Simulation summary

We ran PBEsol on orthorhombic In2GaAlSb4 in #38 ((001)-plane biaxial strain: -0.5%) and found that its volume per atom is 31.6 Å³ per atom.